Calculated properties

Q: What does PBEsol against the same mixture relaxed again give for CoGe$_{2}$ (Cmce) (compare: mixture)?
A: The PBEsol energy relative to the mixture of competing phases is -48 meV/atom.

Q: What does r2SCAN give for Sc$_{2}$TaN$_{3}$ (Pnma)?
A: The rigidity modulus is 187 GPa and the Young's modulus E is 454 GPa.

Q: What does r2SCAN give for S$_\text{i}$ in Sc$_{2}$Zr$_{3}$N$_{4}$ (P$\bar{3}$m1)?
A: The net spin moment change of the simulation cell after inserting one sulfur atom is -3.7 Bohr magnetons.

Task: estimate the the study of doping limits (r2SCAN, against HSE06's band edges) result for MgGa$_{2}$SnN$_{4}$ (Pc).
Answer: p-type doping limit relative to the valence band maximum 1.32 eV and n-type Fermi-level pinning position below the conduction band edge 0.31 eV

Q: What does r2SCAN give for HgZn$_{4}$Se$_{4}$S (Imm2)?
A: The compression modulus is 64 GPa.

Q: What does r2SCAN+U give for KV$_{3}$O$_{7}$ (Pmmn)?
A: The net magnetization is 0.00 μ_B/atom.

Q: What does r2SCAN+U+rVV10 give for the (2 1 0) facet of WMo$_{2}$O$_{6}$ (P4$_{2}$/mnm)?
A: The surface energy γ is 1.80 J m-2.

Q: What does r2SCAN give for RbPrB$_{12}$O (Imm2) (spin polarisation off)?
A: The theoretical density is 3.83 g/cm3 and the electronic DOS g(E$_{F}$) is 0.005 per eV per atom.